A surface O atom (bonded to 2 Hf, and to N of the adsorbate; 2.2 Å below the adsorbate-free surface's top heavy atom) beside intact adsorbed NH on amorphous HfO$_2$ surface at a coverage of 6.7 OH per nm² (adsorption density 0.84 nm⁻²) was studied in r²SCAN+rVV10 (remark: one small patch, and a learned potential made the glass; a bond of the surface opens), where its shortest bond length O-Hf equals 2.17 Å, its longest bond length O-Hf equals 2.22 Å and its bond length O-N (to the adsorbate) equals 1.45 Å.